At the r²SCAN+rVV10 level, AuSe4Sn3 in I4/mmm, tetragonal shows a ΔH_f of -0.29 eV/atom. According to r2SCAN, Ir8Pd in I4/mmm has a ΔH_f of 0.05 eV/atom. According to r2SCAN, K10SrSn12 in I-43m has a ΔH_f of -0.42 eV/atom. According to r2SCAN, F6FrInMg in Imma, orthorhombic has a ΔH_f of -3.24 eV/atom. According to r²SCAN+rVV10, NbS8Ti3 in R-3m, rhombohedral has a ΔH_f of -1.42 eV/atom. According to r2SCAN, AuSc2 in P-62m, hexagonal has a ΔH_f of -0.65 eV/atom. At the r2SCAN level, CoGa4Ru3 in P4/mmm, tetragonal shows a ΔH_f of -0.29 eV/atom. According to r2SCAN, B2Co2La in I4/mmm, tetragonal has a ΔH_f of -0.44 eV/atom.